Computed values

K2AgAs3Se6 [P21/c], silver vacancy, in the growth that favours it most / r2SCAN+rVV10 with HSE06 band edges (remark: further charges may be stable) / defect formation energy at mid-gap 0.08 eV
Rb2Na3ReO6 [C2/m], oxygen vacancy, site 4i at 0.3 0 0.67, in the growth that favours it most / r2SCAN with HSE06 band edges (remark: further charges may be stable) / defect formation energy at mid-gap -1.30 eV
ScInS3 [Cmc21], scandium-site magnesium, in the growth that favours it most / r2SCAN+rVV10 with HSE06 band edges / defect formation energy at mid-gap 0.08 eV
zinc-blende InP, carbon in an interstitial position, in the growth that favours it most / r2SCAN+rVV10 with HSE06 band edges / defect formation energy at mid-gap 4.56 eV
schafarzikite-type ZnSb2O4, oxygen-site nitrogen, site 8g at 0.18 0.68 0.25, in the growth that favours it most / r2SCAN with HSE06 band edges / defect formation energy at mid-gap 2.41 eV
LaAgOS [P4/nmm], silver vacancy, in the growth that favours it most / r2SCAN with HSE06 band edges (remark: The perfect crystal gains by a distortion that a defect or a carrier set off in another calculation, so it is probably unstable at 0 K, and these numbers are for the undistorted form) / defect formation energy at mid-gap -0.29 eV
Hf3GeO8 [P-43m], interstitial Ge, in the growth that favours it most / r2SCAN with HSE06 band edges / defect formation energy at mid-gap 6.37 eV
ScInO3 [R-3], indium-site holmium, in the growth that favours it most / r2SCAN with HSE06 band edges / defect formation energy at mid-gap 0.18 eV
MgPd2PtO6 [Cmmm], magnesium-site cobalt, in equilibrium with the phases into which the crystal would decompose / r2SCAN with HSE06 band edges / defect formation energy at mid-gap 1.01 eV
Cu2HfTe2Se [C2/m], hydrogen in an interstitial position, in the growth that favours it most / r2SCAN with HSE06 band edges / defect formation energy at mid-gap 1.87 eV
Mg3MoN4 [Pmn21], magnesium-site lithium, site 2a at 0 0.16 0, in equilibrium with the phases into which the crystal would decompose / r2SCAN with HSE06 band edges (remark: further charges may be stable) / defect formation energy at mid-gap 1.32 eV
Sr2CaWO6 [P21/c], Ca vacancy, in the growth that favours it most / r2SCAN with HSE06 band edges / defect formation energy at mid-gap 1.34 eV